Relaxed structures from a DFT study of the gas-phase ligand exchange Ti(CH3)Cl3 + Al(C2H5)3 → Ti(C2H5)(CH3)Cl2 + Al(C2H5)2Cl

They can include metastable forms and fragments. Learned potentials proposed many of the starting structures.

A free molecule (3 C, 2 Cl, 8 H and 1 Ti atoms, singlet), relaxed in ωB97X-D3(BJ):
14
pbc="F F F"
Ti 0.537 0.84 -0.102
C -0.665 -0.788 -0.07
H -1.178 -0.759 0.909
H 0.01 -1.663 -0.077
C -1.643 -0.79 -1.246
H -2.29 0.101 -1.234
H -1.111 -0.805 -2.211
H -2.302 -1.674 -1.22
C 1.738 0.589 1.517
H 2.305 -0.351 1.409
H 1.12 0.554 2.429
H 2.441 1.437 1.582
Cl 1.772 0.706 -1.915
Cl -0.734 2.602 0.23

The products' complex (1 Al, 7 C, 3 Cl, 18 H and 1 Ti atoms, singlet), relaxed in ωB97X-D3(BJ):
30
pbc="F F F"
Ti -1.844 0.696 0.578
C -1.657 2.128 2.011
H -0.755 1.89 2.599
H -1.51 3.097 1.505
H -2.54 2.165 2.664
Cl -3.65 -0.326 1.346
Cl -0.616 -1.404 0.632
Cl 0.328 1.533 -0.345
Al 1.335 -0.485 -0.123
C 1.687 -1.253 -1.878
H 0.814 -1.09 -2.535
H 2.523 -0.709 -2.356
C 2.014 -2.754 -1.796
H 1.182 -3.324 -1.348
H 2.213 -3.199 -2.785
H 2.904 -2.943 -1.173
C -2.717 1.465 -1.092
H -3.772 1.681 -0.866
H -2.206 2.394 -1.388
C -2.553 0.345 -2.12
H -1.492 0.115 -2.312
H -3.045 -0.585 -1.789
H -3.001 0.62 -3.089
C 2.554 -0.411 1.395
H 3.49 0.086 1.077
H 2.849 -1.447 1.646
C 1.984 0.288 2.638
H 2.683 0.274 3.491
H 1.051 -0.193 2.979
H 1.747 1.344 2.431

An intermediate (1 Al, 7 C, 3 Cl, 18 H and 1 Ti atoms, singlet), relaxed in ωB97X-D3(BJ):
30
pbc="F F F"
Ti -1.278 -1.261 -1.158
C -2.272 -0.17 -2.589
H -2.18 0.919 -2.502
H -3.325 -0.481 -2.487
H -1.882 -0.502 -3.562
Cl 0.783 -0.166 -2.183
Cl -2.905 -1.864 0.213
Cl -0.983 -3.1 -2.325
Al 0.578 0.223 0
C -1.244 1.042 0.089
H -2.245 0.676 -0.178
H -1.302 1.095 1.195
C -1.049 2.449 -0.505
H -1.899 3.115 -0.287
H -0.926 2.41 -1.599
H -0.146 2.939 -0.104
C 2.057 1.16 0.844
H 1.718 1.622 1.789
H 2.335 2.005 0.189
C 3.287 0.274 1.097
H 3.652 -0.187 0.164
H 4.13 0.838 1.529
H 3.06 -0.549 1.795
C 0.386 -1.722 0.557
H -0.029 -2.675 0.196
H 1.471 -1.867 0.375
C 0.107 -1.584 2.063
H 0.542 -2.419 2.636
H 0.532 -0.657 2.488
H -0.974 -1.564 2.259
